Computed values

| formula | symmetry | system | theory | remark | result |
|---|---|---|---|---|---|
| Sn2Se3S | P-1, #2 | electrons | HSE06 + SOC | - | Seebeck coefficient at 300 K (doping 1e+18 per cm³) -460 μV/K; Seebeck coefficient at 300 K (doping 1e+19 per cm³) -267 μV/K; Seebeck coefficient at 300 K (doping 1e+20 per cm³) -104 μV/K; Seebeck coefficient at 300 K (doping 1e+21 per cm³) -21 μV/K |
| HgCdSe2 | P3m1, #156 | holes | r²SCAN + SOC | The undoped crystal's own electrons and holes change the coefficient by 10 μV/K or more up to 10¹⁹ per cm³ at 300 K, up to 10¹⁹ at 600 K and up to 10²⁰ at 900 K, and the second set's often at heavier doping and lower temperature too. Those values, of which some even have their sign reversed, hang on the gap, and on giving electrons and holes the same relaxation time. r2SCAN usually makes a gap too narrow. HSE06 gives these bands a gap of 0.47 eV | Seebeck coefficient at 300 K (doping 1e+18 per cm³) -25 μV/K; Seebeck coefficient at 300 K (doping 1e+19 per cm³) 260 μV/K; Seebeck coefficient at 300 K (doping 1e+20 per cm³) 133 μV/K; Seebeck coefficient at 300 K (doping 1e+21 per cm³) 46 μV/K |
| BaMg(SO4)2 | R-3, #148 | electrons | HSE06 + SOC | - | Seebeck coefficient at 300 K (doping 1e+18 per cm³) -401 μV/K; Seebeck coefficient at 300 K (doping 1e+19 per cm³) -210 μV/K; Seebeck coefficient at 300 K (doping 1e+20 per cm³) -66 μV/K; Seebeck coefficient at 300 K (doping 1e+21 per cm³) -44 μV/K |
| Mg2AsN3 | Cmc2_1, #36 | holes | HSE06 + SOC | - | Seebeck coefficient at 300 K (doping 1e+18 per cm³) 630 μV/K; Seebeck coefficient at 300 K (doping 1e+19 per cm³) 432 μV/K; Seebeck coefficient at 300 K (doping 1e+20 per cm³) 241 μV/K; Seebeck coefficient at 300 K (doping 1e+21 per cm³) 99 μV/K |
| K4PbO4 | P-1, #2 | electrons | r²SCAN + SOC | - | Seebeck coefficient at 300 K (doping 1e+18 per cm³) -420 μV/K; Seebeck coefficient at 300 K (doping 1e+19 per cm³) -229 μV/K; Seebeck coefficient at 300 K (doping 1e+20 per cm³) -78 μV/K |
| BaAgRhF6 | P312 | electrons | r²SCAN + SOC | The electrons are so heavy that they may hop rather than move in bands, which the calculation assumes | Seebeck coefficient at 300 K (doping 1e+18 per cm³) -754 μV/K; Seebeck coefficient at 300 K (doping 1e+19 per cm³) -555 μV/K; Seebeck coefficient at 300 K (doping 1e+20 per cm³) -359 μV/K; Seebeck coefficient at 300 K (doping 1e+21 per cm³) -174 μV/K |
| NaSmS2 | R-3m, #166 | electrons | hybrid DFT (HSE06) | - | Seebeck coefficient at 300 K (doping 1e+18 per cm³) -526 μV/K; Seebeck coefficient at 300 K (doping 1e+19 per cm³) -330 μV/K; Seebeck coefficient at 300 K (doping 1e+20 per cm³) -149 μV/K; Seebeck coefficient at 300 K (doping 1e+21 per cm³) -40 μV/K |
| SrZnBi2 | I4/mmm, #139 | holes | HSE06 + SOC | - | Seebeck coefficient at 300 K (doping 1e+18 per cm³) -6 μV/K; Seebeck coefficient at 300 K (doping 1e+19 per cm³) -2 μV/K; Seebeck coefficient at 300 K (doping 1e+20 per cm³) 24 μV/K; Seebeck coefficient at 300 K (doping 1e+21 per cm³) 30 μV/K |
| zinc-blende GaSb | F-43m | electrons | HSE06 + SOC | - | Seebeck coefficient at 300 K (doping 1e+18 per cm³) -188 μV/K; Seebeck coefficient at 300 K (doping 1e+19 per cm³) -171 μV/K; Seebeck coefficient at 300 K (doping 1e+20 per cm³) -78 μV/K |
| Mg(H2PO4)2·2H2O | P21/c | electrons | r²SCAN + SOC | - | Seebeck coefficient at 300 K (doping 1e+18 per cm³) -404 μV/K; Seebeck coefficient at 300 K (doping 1e+19 per cm³) -213 μV/K; Seebeck coefficient at 300 K (doping 1e+20 per cm³) -68 μV/K |
| wurtzite MgSe | P6_3mc, #186 | electrons | HSE06 + SOC | - | Seebeck coefficient at 300 K (doping 1e+18 per cm³) -294 μV/K; Seebeck coefficient at 300 K (doping 1e+19 per cm³) -120 μV/K; Seebeck coefficient at 300 K (doping 1e+20 per cm³) -31 μV/K |
| NaZnSiO3(OH) | P2_12_12_1, #19 | electrons | HSE06 + SOC | - | Seebeck coefficient at 300 K (doping 1e+18 per cm³) -392 μV/K; Seebeck coefficient at 300 K (doping 1e+19 per cm³) -203 μV/K; Seebeck coefficient at 300 K (doping 1e+20 per cm³) -63 μV/K |
| Ba2SrSc2O6 | I4/mmm, #139 | electrons | HSE06 + SOC | - | Seebeck coefficient at 300 K (doping 1e+18 per cm³) -560 μV/K; Seebeck coefficient at 300 K (doping 1e+19 per cm³) -362 μV/K; Seebeck coefficient at 300 K (doping 1e+20 per cm³) -165 μV/K; Seebeck coefficient at 300 K (doping 1e+21 per cm³) -26 μV/K |
| Ag2S | Cmcm, #63 | holes | r²SCAN + SOC | - | Seebeck coefficient at 300 K (doping 1e+18 per cm³) 624 μV/K; Seebeck coefficient at 300 K (doping 1e+19 per cm³) 426 μV/K; Seebeck coefficient at 300 K (doping 1e+20 per cm³) 233 μV/K; Seebeck coefficient at 300 K (doping 1e+21 per cm³) 84 μV/K |
| Sr5Ge3 | I4/mcm, #140 | electrons | r²SCAN + SOC | The undoped crystal's own electrons and holes change the coefficient by 10 μV/K or more up to 10²⁰ per cm³ at 300 K, up to 10²¹ at 600 K and up to 10²¹ at 900 K, and the second set's often at heavier doping and lower temperature too. Those values, of which some even have their sign reversed, hang on the overlap, and on giving electrons and holes the same relaxation time. r2SCAN can close a real gap. HSE06 gives these bands no gap | Seebeck coefficient at 300 K (doping 1e+18 per cm³) 17 μV/K; Seebeck coefficient at 300 K (doping 1e+19 per cm³) 17 μV/K; Seebeck coefficient at 300 K (doping 1e+20 per cm³) 14 μV/K; Seebeck coefficient at 300 K (doping 1e+21 per cm³) -28 μV/K |
| Rb2Ba3Cu2Sb2S10 | C2/m, #12 | electrons | HSE06 + SOC | - | Seebeck coefficient at 300 K (doping 1e+18 per cm³) -556 μV/K; Seebeck coefficient at 300 K (doping 1e+19 per cm³) -360 μV/K; Seebeck coefficient at 300 K (doping 1e+20 per cm³) -174 μV/K; Seebeck coefficient at 300 K (doping 1e+21 per cm³) -48 μV/K |